Simulation summary

Formula & Symmetry & Theory & Bulk modulus [GPa] \\
\hline
Fe$_{3}$Pt$_{5}$Co$_{2}$ & P2/m & MACE-MPA-0 (machine-learned potential) & 216 \\